Calculated properties

GGA-PBEsol run on Ti4AuC2As (P-6m2) finished: density of states N(E) averaged over approximately EF ± 0.2 eV = 0.694 states/eV per atom
r²SCAN run on InZn7N2 (#123) (remark: doubtful) finished: density of states N(E) averaged over approximately EF ± 0.2 eV = 0.283 states/eV per atom